Calculated properties

compound; symmetry; case; theory; remark; result
NiBi2; C2/m; +2.4% uniaxial strain along [001], other dimensions held; HISS; -; "average DOS within approximately ±0.2 eV of the Fermi level 0.350 states/eV per atom; elastic strain energy 3.416 meV/atom; σ (uniaxial, tension positive) 1.837 GPa"
Ga₃ZrHf₂; #65; ε_biax = +1.5% in the (001) plane; GGA-PBEsol; -; "average DOS within approximately ±0.2 eV of the Fermi level 0.690 states/eV per atom; elastic strain energy 4.604 meV/atom; average in-plane stress (σxx + σyy)/2 (tensile > 0) 2.663 GPa"
Sc₃GeSe₂; #71; under uniaxial strain of +3% in the [100] direction; GGA-PBEsol; -; "average DOS within approximately ±0.2 eV of the Fermi level 0.335 states/eV per atom; elastic strain energy 6.308 meV/atom; σ (uniaxial, tension positive) 3.324 GPa"
ScPt2Zn; I4/mmm; -0.75% uniaxial strain along [100]; HSE; -; "average DOS within approximately ±0.2 eV of the Fermi level 0.238 states/eV per atom; average vF 9.051 10⁵ m/s; elastic strain energy 0.393 meV/atom; σ (uniaxial, tension positive) -1.032 GPa"
MoV₂TaSe₆; #146; under 5 GPa; PBEsol+SOC; doubtful; "average DOS within approximately ±0.2 eV of the Fermi level 0.580 states/eV per atom; maximum spin magnetic moment on a single atom 1.704 μ_B; maximum absolute site-resolved orbital moment m_orb 0.017 μ_B"
AgHg₃; #65; -; r2SCAN+SOC; -; "average DOS within approximately ±0.2 eV of the Fermi level 0.277 states/eV per atom; average vF 11.26 10⁵ m/s"
TaCo3Zn2; P4/mmm; -; HSEsol; doubtful: the cell isn't fully relaxed; "average DOS within approximately ±0.2 eV of the Fermi level 0.359 states/eV per atom; near-EF spin polarization 2.03 %; maximum spin magnetic moment on a single atom 1.858 μ_B"
TaHfCSb; #186; -; HSE; -; average DOS within approximately ±0.2 eV of the Fermi level 0.193 states/eV per atom
ZrAl3-type InPd₃; -; under uniaxial strain of +1% in the [001] direction; MGGAC; -; average DOS within approximately ±0.2 eV of the Fermi level 0.287 states/eV per atom
Sn₂ZnY; #129; ε_biax = -1% in the (001) plane; r²SCAN; -; "average DOS within approximately ±0.2 eV of the Fermi level 0.373 states/eV per atom; elastic strain energy 1.671 meV/atom; average in-plane stress (σxx + σyy)/2 (tensile > 0) -1.228 GPa"
Mo₄TaTi; #65; -; HSE12s; -; average DOS within approximately ±0.2 eV of the Fermi level 0.466 states/eV per atom
Sr2Au2ZnSi5; Amm2; -0.5% uniaxial strain along [100]; HSE; -; average DOS within approximately ±0.2 eV of the Fermi level 0.323 states/eV per atom
VRu2; Immm; +1.6% biaxial strain in the (100) plane; GGA-PBEsol; -; "average DOS within approximately ±0.2 eV of the Fermi level 1.384 states/eV per atom; average vF 3.250 10⁵ m/s; elastic strain energy 10.53 meV/atom; average in-plane stress (σxx + σyy)/2 (tensile > 0) 7.844 GPa"
AuCaAs; #187; under uniaxial strain of +4.5% in the [1-100] direction; HSE; -; "average DOS within approximately ±0.2 eV of the Fermi level 0.172 states/eV per atom; average vF 4.406 10⁵ m/s; elastic strain energy 12.49 meV/atom; σ (uniaxial, tension positive) 3.599 GPa"
PdRb₂F₅; #123; -; HSE; -; average DOS within approximately ±0.2 eV of the Fermi level 0.055 states/eV per atom
TaAgCu2; Fm-3m; -; GGA-PBEsol; -; "average DOS within approximately ±0.2 eV of the Fermi level 0.383 states/eV per atom; average vF 4.555 10⁵ m/s; GH 63.10 GPa; Hill-averaged Young's modulus 170.0 GPa; ħω_p (directional average) 4.017 eV; product of resistivity and electron mean free path, averaged over directions 14.97 10⁻¹⁶ Ω m²"
Ga₄Sb₃P; #215; ε = -4.5% along [111], all other strain components zero; mBEEF; -; "average DOS within approximately ±0.2 eV of the Fermi level 0.013 states/eV per atom; elastic strain energy 32.88 meV/atom; σ (uniaxial, tension positive) -6.498 GPa"
Si₂C; #119; -; rSCAN; -; average DOS within approximately ±0.2 eV of the Fermi level 0.112 states/eV per atom
CuLiTi₄; #65; -; SCAN+rVV10; -; average DOS within approximately ±0.2 eV of the Fermi level 0.681 states/eV per atom
1T-TaS₂; #164; under uniaxial strain of +3.6% in the [11-20] direction; optB88-vdW; -; "average DOS within approximately ±0.2 eV of the Fermi level 0.575 states/eV per atom; average vF 4.791 10⁵ m/s; elastic strain energy 11.74 meV/atom; σ (uniaxial, tension positive) 5.088 GPa"
Sc₄AsP₂Te; #65; -; rev-vdW-DF2; -; average DOS within approximately ±0.2 eV of the Fermi level 0.269 states/eV per atom
PtMoSe₄; #187; -; r²SCAN; -; average DOS within approximately ±0.2 eV of the Fermi level 0.518 states/eV per atom
LaBa₃; #65; -; r2SCAN+SOC; -; average DOS within approximately ±0.2 eV of the Fermi level 1.375 states/eV per atom
Ir₄ZrMg₃; #229; -; HSE; -; average DOS within approximately ±0.2 eV of the Fermi level 0.232 states/eV per atom